DFT results

With PBEsol, we obtain for Cd3HgSe4 (space group #221) a density of states within about 0.2 eV of the Fermi level of 0.238 states/eV per atom.
Calculations on Cu2NiAl3 (space group #123) with r²SCAN yield a reflectance at 589 nm of 65.33 %, an extinction coefficient at 589 nm of 4.281 and an extinction coefficient at 193 nm of 2.206.
With SCAN+rVV10, we obtain for 1T-VS2 (space group #164) (at 4.5 GPa) a volume of 15.8 Å³/atom.
With HSE06, we obtain for BiNi2GaO6 (space group #146) (-2.4% biaxial strain in the (11-20) plane) a largest spin moment on one atom of 1.688 μB, an energy relative to the unstrained cell of 10.24 meV/atom and a mean in-plane stress, positive in tension of -6.712 GPa.
With PBEsol, we obtain for WCo2 (space group #227) (spins ferromagnetic) a volume of 11.6 Å³/atom.
With HSE03, we obtain for SiGe5O12 (space group #8) a computed smallest direct gap of 5.299 eV.
Calculations on C10H10Cl2HgN6O2 (space group P-1) (at 6 GPa) with vdW-DF-cx yield a hole mass (harmonic mean over directions) of 1.319 m_e.
Calculations on IrO2 (space group P42/mnm) (+4.5% shear strain between [110] and [001]) with r²SCAN yield a density of states within about 0.2 eV of the Fermi level of 0.476 states/eV per atom, an energy relative to the unstrained cell of 7.838 meV/atom and a shear stress of 5.249 GPa.
Calculations on TaRu2Co (space group #25) with SevenNet-l3i5 (machine-learned potential) yield a volume of 14.1 Å³/atom.
Calculations on CaEuFe4Si4 (space group Cmmm) with PBEsol yield a net moment of 0.85 μB/atom.
With r²SCAN, we obtain for SrLi4Ge3 (space group #123) a volume of 21.0 Å³/atom.
Calculations on SrB2PbO6 (space group #148) (+1.5% biaxial strain in the (0001) plane) with PBEsol yield a volume of 12.7 Å³/atom.